{"formula": "amorphous InGaZnO4 (cooled at 270 K/ps)", "case": "O atom (bonded to 1 In, 1 Ga and 1 Zn; 3.79 Å from the defect) at interstitial H (charge +1; as a hydroxyl; nearest metals In at 2.5 Å, Zn at 2.5 Å, Zn at 2.7 Å, Zn at 2.7 Å and In at 2.7 Å)", "xc": "HSE06 on r²SCAN geometries", "remark": "such values missed their lab check; a learned potential made the glass", "C_Q(¹⁷O) [MHz]": 5.96}